Computed values

Compound & Symmetry & System & observed & Theory & Remark & Surface energy [J/m²] \\
\hline
Cu & Fm-3m & (111) surface, 12.4 Å film & Cu (Fm-3m): mean surface energy = 1.67 J/m² & DFT (LDA) & doubtful: it includes the strain energy of another functional's geometry & 1.8 \\
MoSi$_2$C$_3$(010) surface & Imm2, #44 & d$_{slab}$ = 14.5 Å & - & DFT-PBE & - & 1.5 \\
CdIn(010) surface & Cmmm, #65 & d$_{slab}$ = 4.7 Å & - & PET-MAD-S 1.6 (machine-learned potential) & - & 0.5 \\
TaRu & R-3m & (11-20) surface, 8.7 Å film & - & DFT (LDA) & doubtful: it includes the strain energy of another functional's geometry & 2.6 \\
Ga$_2$InAsSb$_2$(11-20) surface & P3m1, #156 & d$_{slab}$ = 4.3 Å & - & revPBE+D3 & doubtful: it includes the strain energy of another functional's geometry & 0.5 \\
Mg$_2$PtSi(10-10) surface & P6$_3$/mmc, #194 & d$_{slab}$ = 7.4 Å & - & DFT (LDA) & - & 1.6 \\
Pd (palladium) & Fm-3m, #225 & (001) facet, d$_{slab}$ = 5.9 Å & Pd (fcc, Fm-3m): mean surface energy = 2.1 J/m² & DFT-PBEsol & - & 1.9 \\
PdAuSn$_8$(010) surface & C222, #21 & d$_{slab}$ = 5.8 Å & - & DFT-PBEsol & - & 0.4 \\
Ta$_2$O$_5$ (tantalum pentoxide) & Cmmm, #65 & (110) facet, d$_{slab}$ = 11.1 Å & - & SevenNet-l3i5+D3(BJ) (machine-learned potential) & - & 0.8 \\
(112̄0) trigonal Ge₃SSeTe surface & P3m1 & film thickness 9.9 Å & - & AM05 & doubtful: it includes the strain energy of another functional's geometry & 0.3 \\
BCT-zinc oxide(110) surface & - & d$_{slab}$ = 9.8 Å & - & DFT-PBEsol & - & 1.0 \\
hexagonal sodium bismuthide(0001) surface & P6$_3$/mmc, #194 & d$_{slab}$ = 8.4 Å & - & DFT (LDA) & doubtful: it includes the strain energy of another functional's geometry & 0.4 \\
LiGaGe(11-20) surface & P6$_3$mc, #186 & d$_{slab}$ = 10.5 Å & - & MACE-MPA-0 (machine-learned potential) & - & 0.6 \\
PtNiGeSi(100) surface & Pmn2$_1$, #31 & d$_{slab}$ = 3.6 Å & - & DFT-PBEsol & - & 1.4 \\
TiNiGe$_2$(100) surface & Pmn2$_1$, #31 & d$_{slab}$ = 7.7 Å & - & DFT-r2SCAN & - & 1.2 \\
Cd$_3$SeTe$_2$(11-20) surface & P3m1, #156 & d$_{slab}$ = 9.2 Å & - & Stillinger-Weber (force field) & - & 0.6 \\
Au$_3$Zn(111) surface & Pm-3m, #221 & d$_{slab}$ = 7.0 Å & - & DFT-PBE & doubtful: it includes the strain energy of another functional's geometry & 0.6 \\
BaCdSbF(100) surface & P4/nmm, #129 & d$_{slab}$ = 4.6 Å & - & DFT-PBE & - & 0.4 \\
MgAl(10-10) surface & R-3m, #166 & d$_{slab}$ = 4.4 Å & - & EAM (force field) & - & 0.8 \\
β-copper(I) tetraiodomercurate(II) & I-42m, #121 & (101) facet, d$_{slab}$ = 5.6 Å & - & DFT (LDA) & doubtful: it includes the strain energy of another functional's geometry & 0.2 \\
rock salt sodium chloride(001) surface & - & d$_{slab}$ = 8.4 Å & surface energy = 0.3 J/m² ((001) face, extrapolated to 0 K, cleavage or contact angle) & PET-MAD-S 1.6 (machine-learned potential) & - & 0.2 \\
TiNbN2 & P-6m2 & (11-20) surface, 4.4 Å film & - & MACE-MPA-0 (machine-learned potential) & - & 2.5 \\
ordered In$_{0.6}$Ga$_{0.4}$P$_{0.4}$As$_{0.6}$(11-20) surface & R3m, #160 & d$_{slab}$ = 8.4 Å & - & DFT-PBE & - & 0.5 \\
ordered Zr$_{0.5}$Ti$_{0.5}$N(11-20) surface & P-6m2, #187 & d$_{slab}$ = 6.1 Å & - & DFT-PBEsol & - & 2.7 \\